Pd2InSb, (100) film, about 8 Å thick (on the ordered crystal's own axes), with Au for the outermost In; WC; density of states within about 0.2 eV of the Fermi level 0.607 states/eV per atom
TiNbO4 (space group Cmmm); DFT-PBE; density of states within about 0.2 eV of the Fermi level 0.607 states/eV per atom
tetragonal Nb2Cr2CN (space group P4mm); DFT-PBEsol; density of states within about 0.2 eV of the Fermi level 0.427 states/eV per atom; shear modulus (Hill average) 170.5 GPa; Young's modulus (Hill average) 429.7 GPa; elastic constant C11 542.8 GPa; elastic constant C12 228.9 GPa; elastic constant C13 156.9 GPa
rhombohedral CSi3 (space group R3m), (11-20)-oriented surface, thickness t = 9.9 Å; DFT-PBEsol; density of states within about 0.2 eV of the Fermi level 0.308 states/eV per atom